First-principles data

With r2SCAN molecular dynamics, we obtain for the recoil ejection of HfF4 from the surface of amorphous HfO2 with 6.7 OH per nm², then modified (OH replaced by F: 6.7 per nm²) (kick along the outward normal to the group HfF4 as a whole with ligands that it shared with its neighbours, which has 2 Hf-O and 3 F-Hf bonds to the surface and whose Hf lies 1.90 Å below the highest atom, 1.19 nm² cell at 0 K, one trajectory after a recoil of 11.78 eV) (remark: may be off, as the trajectory didn't conserve energy well; a learned potential made the glass) a strongest force attracting the HfF4 species back towards the surface of 6.70 eV/Å, a HfF4 height relative to its initial position at maximum force of 0.57 Å, a HfF4 exit angle relative to the normal as it clears the surface of 50 deg, an in-plane COM kinetic energy of the outgoing HfF4 as it escapes the surface of 0.60 eV, a rotational and vibrational kinetic energy of HfF4 on leaving the surface of 1.08 eV and a slab kinetic energy as HfF4 clears the surface of 1.52 eV.